Calculated properties

According to rev-vdW-DF2//r²SCAN+rVV10, the etch step (*Si)Si(OH)3 + H2O2(g) → *Si(OH) + Si(OH)4(g) (H2O2 breaking the last Si-Si back bond; once the site has reacted with 2 H2O) on Si(100)-(2×1) passivated with one H per dimer atom (two per dimer) (surface unit cell of 1.18 nm²) (remark: r2SCAN+rVV10 missed its lab check on barriers; a lower path may exist) has an E(TS) − E(adsorbed state) of 0.74 eV, an energy of the transition state relative to the isolated reactants of 0.27 eV and an energy barrier of the back reaction from the adsorbed products of 5.73 eV. According to rev-vdW-DF2//r²SCAN+rVV10, the reaction SiH3Cl(g) → SiH2Cl* + H* (dissociative adsorption) at neighbouring atoms of two dimers in one row (bare Ge and bare Ge) on unpassivated, adsorbate-free Si(001) surface, 2×1 (surface cell area 2.36 nm²) (remark: r2SCAN+rVV10 missed its lab check on barriers; a state with two lone dangling bonds may have a lower, spin-polarized form) has a barrier height referenced to the adsorbed state of 0.50 eV, an apparent activation energy (TS relative to the separated reactants) of 0.14 eV, a reverse barrier height E_b,rev of 1.20 eV and an energetic span of the reaction path (largest rise from any state to a later one) of 0.50 eV. According to RPBE//r²SCAN+rVV10, the reaction O-SiH(NMe2)2* + H → O-SiH(NMe2)* + HNMe2 (ligand's removal by a hydrogen atom; following O-H* + SiH(NMe2)3 → O-SiH(NMe2)2* + HNMe2; the grafted Si is bonded to one O of the surface) on OH-terminated α-cristobalite SiO2(101), 4.9 single SiOH/nm² (surface cell area 1.63 nm²) (remark: not checked against measurements; the saddle covers only part of the step) has a barrier height referenced to the adsorbed state of 0.36 eV, an apparent activation energy (TS relative to the separated reactants) of 0.46 eV, a reverse barrier height with respect to the products in their adsorbed state of 0.06 eV and an overall kinetic barrier for reaction and desorption (largest cumulative climb between any state and a later one) of 0.46 eV. At the RPBE//r²SCAN+rVV10 level, the ligand transfer F* + AlCl(CH3)2 → Cl* + AlF(CH3)2, which hands Cl to a top Zn atom (originally bonded to 5 F) on ZnF2(110) surface (surface unit cell of 1.65 nm²) (remark: r2SCAN+rVV10 missed its lab check on barriers; a higher saddle may lie on the way; a lower path may exist) shows an E(TS) − E(adsorbed state) of 0.40 eV, an energy of the transition state relative to the isolated reactants of 0.11 eV and an energy barrier of the back reaction from the adsorbed products of 0.04 eV. According to optB88-vdW//r²SCAN+rVV10, the reaction C2H7ClNSi* + H* → C2H8ClNSi at a full inhibitor layer of dichlorodimethylsilane (bound by SiMe2Cl2 + H* → SiC2H6Cl* + HCl; 2.6 per nm²) on amorphous Si3N4 film surface with NH2 and NH site densities of 4.3 and 4.3 nm⁻², respectively (1.16 nm² surface unit cell) (remark: r2SCAN+rVV10 missed its lab check on layers' densities and losses; its edge-sharing tetrahedra may be unusually reactive; one patch of a glass that a learned potential made; the products lie above the transition state; the slab has a lower form) has an energy barrier of 2.33 eV. According to HSE06-D3(BJ)//r²SCAN+rVV10, the reaction SiCl4(g) → SiCl3* + Cl* (dissociative adsorption; SiCl3 goes to the C atom and Cl to the Si atom) at an atom of a step's edge and a top atom bonded to it (bare Si and bare C) on otherwise H-covered 4H-SiC(000-1) with bilayer steps (2.62 nm² cell) (remark: r2SCAN+rVV10 missed its lab check on barriers) has a barrier height referenced to the adsorbed state of 0.07 eV, an apparent activation energy (TS relative to the separated reactants) of -0.50 eV, a reverse barrier height E_b,rev of 3.20 eV and an energetic span of the reaction path (largest rise from any state to a later one) of 0.07 eV. At the rev-vdW-DF2//r²SCAN+rVV10 level, the reaction C5H13O2Si* + H* → C3H8 + C2H6O2Si* at a full inhibitor layer of trimethoxy(propyl)silane (bound by Si(nPr)(OMe)3 + H* → SiC5H13O2* + CH4O; 1.8 per nm²) on TiN(111) covered by a complete O layer continuing the N sublattice, with H on one third of the O atoms (1.62 nm² surface unit cell) (remark: r2SCAN+rVV10 missed its lab check on layers' densities and losses; a higher saddle may lie on the way) shows an energy barrier of 1.85 eV. According to rev-vdW-DF2//r²SCAN+rVV10, the reaction C5H9O2* + H* → tBuCOOH at a full inhibitor layer of pivalic acid (bound by tBuCOOH + OH* → C5H9O2* + H2O; 3.3 per nm²) on amorphous HfO2 with 6.7 OH per 100 Å² of surface (1.19 nm² surface unit cell) (remark: r2SCAN+rVV10 missed its lab check on layers' densities and losses; from a constrained structure, not a true saddle; one patch of a glass that a learned potential made) has an energy barrier of 0.74 eV.